First-principles data

[r²SCAN+rVV10] clean TiN (100) facet, Mo(CO)6 adsorbed on a full inhibitor layer of ethanol (bound by EtOH → C2H5O* + ½ H2; 6.7 per nm²), less one molecule per cell,, 1.78 nm² surface unit cell: shortest distance from the molecule's C to an inhibitor's H = 2.63 Å, z(Mo, precursor) − z(top heavy atom, undisturbed layer) = 2.6 Å, net Bader charge on the adsorbed molecule = -0.02 e